{"formula": "gas-phase formation of HfHCl3 and AlH2Cl from HfCl4 and AlH3 via ligand exchange", "xc": "ωB97M-V//ωB97X-D3(BJ)", "remark": "not checked against measurements", "ΔHr(T = 298 K) [kJ mol⁻¹]": 31.8, "Gibbs free energy of the products relative to the reactants at 100 °C and 1 bar [kJ mol⁻¹]": 21.4, "Gibbs free energy of the products relative to the reactants at 200 °C and 1 bar [kJ mol⁻¹]": 18.4, "Gibbs free energy of the products relative to the reactants at 300 °C and 1 bar [kJ mol⁻¹]": 15.3, "Gibbs free energy of the products relative to the reactants at 400 °C and 1 bar [kJ mol⁻¹]": 12.2}
{"formula": "bare Mo(110)", "case": "reaction ZnEt2 → C4H9Zn* + H* (by C-H scission; ZnEt2 = diethylzinc), 1.12 nm² cell", "xc": "r2SCAN+rVV10", "remark": "this method missed its lab check on barriers", "activation energy Ea referenced to the adsorbed state [eV]": 0.32, "TS energy relative to separated reactants [eV]": -1.72}
{"formula": "2×1-reconstructed Si(100) slab with both atoms of every dimer singly H-terminated", "case": "C atom (in C4F5; bonded to 2 F and C; 2.6 Å above the adsorbate-free surface's top heavy atom) of reacted hexafluorobutadiene (split into C4F5 (on Si) and F (on Si)), adsorbed at an areal density of 0.85/nm²", "xc": "HSE06 ΔSCF on r2SCAN+rVV10 geometries", "remark": "not checked against measurements; other products may be lower; less sure, as electrons probably drifted into a level that the hole pulls down", "C 1s XPS chemical shift referenced to the C atom bonded to C and 2 F in the free C4F6 molecule [eV]": -2.40}
{"formula": "the reaction BHOC(CH3)(CHC(CH3)(O))* → acac* + BH* on Cu(111)", "case": "acac: acetylacetonate", "xc": "harmonic transition-state theory on RPBE//rev-vdW-DF2", "log10 of the forward rate coefficient in s⁻¹ at 200 °C": 2.3, "log10 of the forward rate coefficient in s⁻¹ at 300 °C": 4.2, "log10 of the forward rate coefficient in s⁻¹ at 400 °C": 5.5, "300 °C reverse rate constant per site at unit coverages, log10(k/s⁻¹)": 9.7}
{"formula": "gaseous PHF2", "case": "name: difluorophosphine", "xc": "binary-encounter-Bethe (BEB) theory on Hartree-Fock orbitals with an ωB97M-V threshold", "remark": "not checked against measurements", "total ionization cross section at an incident electron energy of 100 eV [Å²]": 4.96, "total ionization cross section at an incident electron energy of 200 eV [Å²]": 4.33, "total ionization cross section at an incident electron energy of 500 eV [Å²]": 2.76, "total ionization cross section at an incident electron energy of 1000 eV [Å²]": 1.73}
{"formula": "monoclinic (P21/c) Hf0.5Zr0.5O2 with Sr on 3.12% of the cation sites and compensating vacancies on 1.56% of the O sites", "case": "clamped to the polar phase's (111) plane at +2% biaxial strain, in its own lowest orientation, one quasi-random Zr16Hf15SrO63 cell", "xc": "r2SCAN+rVV10", "mean Born charge of strontium [e]": 2.68, "mean Born charge of hafnium [e]": 5.18, "mean Born charge of zirconium [e]": 5.25, "mean Born charge of oxygen [e]": -2.61}
{"formula": "cyclo[C(CH2CH3)(SiI)CHCHCHCH] adsorbed on Si-terminated NiSi2(111)", "xc": "r2SCAN+rVV10//rev-vdW-DF2", "remark": "the same calculation in rev-vdW-DF2 missed its lab check", "formation energy referenced to gas-phase CH4, SiH4, HI and H2 [eV]": 5.71}
{"formula": "amorphous In-Ga-Zn-O (In:Ga:Zn = 1:3:2)", "case": "O atom (bonded to 1 Ga and 2 Zn; 3.01 Å from the defect) at an O vacancy holding one H (charge -1; as H on metal; the missing O was bonded to 1 In, 1 Ga and 1 Zn; nearest metals Zn at 1.8 Å, In at 2.3 Å, Ga at 2.8 Å, Zn at 3.2 Å and Ga at 3.5 Å)", "xc": "r2SCAN", "remark": "not checked against measurements; a learned potential made the glass; metals trap two of the electrons, and in HSE06 such forms are almost never as stable as charge +1; includes a lasting rearrangement of the glass; without the cell's charged background, about 0.2 eV higher per unit of positive charge; with the core hole its sign may differ", "initial-state ΔBE(O 1s) vs. the O mean in the defect-free film [eV]": -0.38, "initial-state O 1s core-level binding energy shift relative to the same atom in the defect-free structure [eV]": 0.13}